DFT results

Calculations on V5Ni2Ru in Pmm2 with r²SCAN (remark: the magnetic order is undecided) yield a magnetic moment per atom of 0.00 μB/atom.

Calculations on a (11-20) slab of B17N15 in R3m with r²SCAN yield a surface formation energy of 3.74 J/m².

With r²SCAN, we obtain for a (0001) slab of BaPtGa in P-6m2 a surface formation energy of 0.74 J/m².

With HSE, we obtain for LiCd2AlSiP4 in C2 a calculated band gap Eg of 2.05 eV.

With RPBE, we obtain for a (0001) slab of Y2CoSiI2 in R3m a RPBE-calculated hydrogen adsorption energy ΔE_H* of 0.27 eV.

Calculations on K40BiCu7O16Se8 in Imm2 with HSEsol yield a ΔEf of -1.14 eV atom⁻¹.

Calculations on SrCaS2 in R-3m with r²SCAN+rVV10, without spin-orbit coupling, averaged at 300 K, over all directions yield a ⟨mh*⟩ of 0.91 m_0.

Calculations on B7C2N7 in Cm with r²SCAN yield a shear modulus G of 95 GPa and an elastic modulus of 229 GPa.

With r²SCAN+rVV10, we obtain for FeSb8(BF4)7F36 in Pm (remark: the magnetic order is undecided) a highest magnetic moment on any atom of 3.75 Bohr magnetons.

With HSE, we obtain for LaY2In3O9 in Pnma a mean atomic volume of 13.2 Å³/atom.

With r²SCAN, we obtain for the (01-12) surface of TaNi in R-3m a surface formation energy of 2.81 J/m².

With RPBE, we obtain for a (010) slab of Mg2Pd9Be7 in Cmmm a RPBE-calculated carbon adsorption energy ΔE_C* of 4.44 eV, a CH3 adsorption energy (RPBE) of 1.13 eV and a RPBE ΔΔE_ads (C − CH3) of 3.31 eV.